{"compound": "Hf2Si", "space_group": "I4/mcm, #140", "system": "Ni replacing Hf (NiHf), x_Ni = 25%", "method": "r2SCAN", "a-axis length [angstrom]": 6.260, "length of lattice vector c [angstrom]": 5.150, "avg. dopant–NN distance (15 neighbors) [angstrom]": 3.062, "ΔV_atom/V_atom [%]": -9.312}